DFT results

Formula	Symmetry	System	Method	Result
TaSb	P213	-	r²SCAN	cell volume per atom 19.9 Å^3/atom
trigonal LaYSn2Sb2O12	P31m	-	TPSS	orientationally averaged effective hole mass (harmonic average) 3.145 m₀
hexagonal Ba3Ta2O3S4	P6_3	-	LDA	density of states N(E) averaged over approximately E_F ± 0.4 eV 0.300 states/eV per atom
tetragonal La3SnN2	I4/mmm	at p = 2 GPa	HSE	computed E_gap 0.00 eV